DFT results

Crystal, Symmetry, System, Method, Remark, Result, measured
Ta4AuC2S, P-6m2, -, MACE-MPA-0 (machine-learned potential), doubtful: it relaxed to a cell whose proportions differ from the given one's by over 8%; without LO-TO splitting, highest Γ-point phonon frequency 538 cm⁻¹, -
Lu2In2Se5S, Cm, -, rVV10, -, calculated band-gap energy 0.34 eV, -
YIrH6, R-3m, -, PET-OMat-S (machine-learned potential), -, polycrystalline shear modulus in the Voigt-Reuss-Hill approximation 36.48 GPa; VRH-averaged elastic modulus E 93.96 GPa; c11 137.6 GPa; c12 38.35 GPa; c13 42.54 GPa; c33 142.9 GPa, -
Cu2GaSi, P4/mmm, -, GGA-PBEsol, -, V/N 13.0 Å³/atom, -
stannite CZGeS, I-42m, -, GGA-PBEsol, -, lowest Γ-point phonon frequency excluding acoustic modes (imaginary reported as negative) 80.14 cm⁻¹, -
Cd2SiGePAs3, P1, on the lattice of Zn2SiGePAs3, PBE0, -, calculated band-gap energy 2.49 eV, -
tristrontium diphosphide, P-3m1, -, WC, doubtful: it includes the strain energy of another functional's geometry, formation energy per atom -1.07 eV atom⁻¹, Sr3P2 (phase not stated): formation enthalpy = -1.32 eV/atom (298 K)
Sr3InO, Pm-3m, +1% biaxial strain in the (001) plane, HSE03, without LO-TO splitting, highest Γ-point phonon frequency 237 cm⁻¹, -
ordered Si0.5Ge0.5, R-3m, -1.5% biaxial strain in the (0001) plane, HSE, -, calculated band-gap energy 0.84 eV, "Si0.5Ge0.5 (alloy, amorphous): optical gap = 1.43 eV (film, hydrogenated a-Si,Ge:H, about 50 at.% Ge, magnetron sputtered, Tauc plot)"
ordered Mg0.25Zn0.75Se, P-43m, -, LDA, -, hole conductivity effective mass (directional harmonic mean) 0.270 m_0; enthalpy of mixing ΔH_mix from the F-43m end members ZnSe and MgSe 14.25 meV atom⁻¹, -
ScPtPdIn, F-43m, -1.2% biaxial strain in the (111) plane, r²SCAN, -, lowest Γ-point phonon frequency excluding acoustic modes (imaginary reported as negative) 78.10 cm⁻¹, -
In5P2As2Sb, Cm, -, r²SCAN, -, shortest P–X distance (X in the first shell) 2.559 Å; longest P–X distance (X = first-shell neighbor) 2.595 Å, -
KBiO2, C2/c, +3% biaxial strain in the (010) plane, LDA, -, calculated E_g (direct) 1.686 eV, -
LaCoAl5, P4/mmm, at 6 GPa, HSE, -, V/N 17.3 Å³/atom, -
MgS2, Pnnm, -, r²SCAN, -, theoretical density 2.518 g cm⁻³; mean NN distance 2.253 Å; lattice parameter a 4.933 Å; cell length b 6.112 Å; lattice constant c 3.869 Å; mean bond length between the S site and its 4 nearest neighbours 2.468 Å, -
NbWPt2, Pmmm, -, AM05, -, density of states within about 0.2 eV of the Fermi energy 0.754 states/eV per atom; average band velocity magnitude at E_F 4.068 10⁵ m/s, -